Computed values

Task: estimate the GGA-PBEsol result for a neutral O vacancy (next to 1 Ge and 2 Sn) in SnGeO4 (P2/c) (24-atom cell, from the pure elements).
Answer: ΔE$_f$ 4.06 eV

Task: estimate the SevenNet-l3i5 (machine-learned potential) result for neutral $\mathrm{V_{Cu}}$ (next to 4 Al and 4 Cu) in NiCu$_2$Al (F$\bar{4}$3m, #216) (32-atom cell, chemical potentials of the pure elements).
Answer: ΔE$_f$ 0.35 eV